Computed values

crystal, symmetry, theory, result
C24H34Cl4N2O4Ti, P-1, r²SCAN+rVV10, first-neighbor distance r(Ti–Cl) 2.36 Å
Pt2Au, P-3m1, r2SCAN, NN Pt–Pt separation 2.80 Å; NN Au–Au separation 2.81 Å
Cu2TeSe, R3m, r2SCAN, first-neighbor distance r(Cu–Se) 2.33 Å; first-neighbor distance r(Cu–Te) 2.52 Å
TiNi14Ga, P4/mmm, r2SCAN, NN Ni–Ni separation 2.46 Å; first-neighbor distance r(Ni–Ga) 2.49 Å; first-neighbor distance r(Ti–Ni) 2.49 Å
La2PtCu, P21/m, r2SCAN, first-neighbor distance r(Pt–Cu) 2.87 Å; first-neighbor distance r(La–Pt) 3.06 Å
K3MoO3(PO4), C2/m, r2SCAN, first-neighbor distance r(P–O) 1.52 Å; first-neighbor distance r(Mo–O) 1.75 Å; first-neighbor distance r(K–O) 2.61 Å
ScHf2Ag, Pmma, r2SCAN, first-neighbor distance r(Sc–Ag) 2.97 Å; first-neighbor distance r(Hf–Ag) 2.98 Å; NN Hf–Hf separation 3.09 Å
C12H8O3S, P-1, r²SCAN+rVV10, first-neighbor distance r(C–H) 1.08 Å; first-neighbor distance r(C–O) 1.36 Å; NN C–C separation 1.38 Å; first-neighbor distance r(O–S) 1.45 Å
Cs3AuF6, P4/mnc, r2SCAN, first-neighbor distance r(Au–F) 1.93 Å; first-neighbor distance r(Cs–F) 2.86 Å
Rb2USnS4, P2/m, r²SCAN+rVV10, first-neighbor distance r(U–S) 2.67 Å; first-neighbor distance r(Sn–S) 2.89 Å; first-neighbor distance r(Rb–S) 3.25 Å
Sc2Cu3, Cmce, r2SCAN, NN Cu–Cu separation 2.41 Å; first-neighbor distance r(Sc–Cu) 2.71 Å
BaRuAl4, Pmma, r2SCAN, first-neighbor distance r(Ru–Al) 2.38 Å; first-neighbor distance r(Ba–Al) 3.42 Å
Ti3Cu4Sn2, P-62m, r2SCAN, NN Cu–Cu separation 2.48 Å; first-neighbor distance r(Ti–Cu) 2.54 Å; first-neighbor distance r(Cu–Sn) 2.55 Å
K2CuIBr6, I4/mmm, r²SCAN+rVV10, first-neighbor distance r(Cu–Br) 2.34 Å; first-neighbor distance r(I–Br) 2.75 Å; first-neighbor distance r(K–Br) 3.86 Å
Ag3ClF2, Pmmn, r2SCAN, first-neighbor distance r(Ag–F) 2.36 Å; first-neighbor distance r(Ag–Cl) 2.56 Å
Na2Os2O7, Imma, r2SCAN, first-neighbor distance r(Os–O) 1.78 Å; first-neighbor distance r(Na–O) 2.27 Å
ScHfIn6, P4/mmm, r2SCAN, first-neighbor distance r(Hf–In) 3.16 Å; NN In–In separation 3.16 Å; first-neighbor distance r(Sc–In) 3.17 Å
CuGaAlO4, P4122, r2SCAN, first-neighbor distance r(Ga–O) 1.84 Å; first-neighbor distance r(Al–O) 1.85 Å; first-neighbor distance r(Cu–O) 1.96 Å
La6PdAu2C, P21/c, r2SCAN, first-neighbor distance r(La–C) 2.61 Å; first-neighbor distance r(La–Pd) 2.94 Å; first-neighbor distance r(La–Au) 3.10 Å
Hf2NbZn, P4/mmm, r2SCAN, first-neighbor distance r(Hf–Nb) 2.91 Å; first-neighbor distance r(Hf–Zn) 2.91 Å
Y4BiSb3, Pm-3m, r²SCAN+rVV10, first-neighbor distance r(Y–Bi) 3.11 Å; first-neighbor distance r(Y–Sb) 3.11 Å
KPdPS4, P42/mnm, r²SCAN+rVV10, first-neighbor distance r(P–S) 2.04 Å; first-neighbor distance r(Pd–S) 2.33 Å; first-neighbor distance r(K–S) 3.25 Å
RhGaSn, F-43m, r2SCAN, first-neighbor distance r(Rh–Ga) 2.64 Å; first-neighbor distance r(Rh–Sn) 2.64 Å
Ba2V2Te2O11, P21/m, r2SCAN, first-neighbor distance r(V–O) 1.64 Å; first-neighbor distance r(Te–O) 1.84 Å; first-neighbor distance r(Ba–O) 2.66 Å